According to r2SCAN meta-GGA, BaMo3S3 [P63/m, No. 176] has a magnetic moment of 0.00 μB/atom.

At the r2SCAN meta-GGA level, CsKHfO3 [Cc, No. 9] shows a magnetic moment of 0.00 μB/atom.

According to HSE06 hybrid DFT, WO3 [P21/c] has a computed least direct gap of 3.13 eV. Experimentally, WO3 (monoclinic, P21/c) has a band gap of 2.8 eV.

At the r2SCAN meta-GGA level, MgPtTe [F-43m] shows a formation energy of -0.73 eV/atom.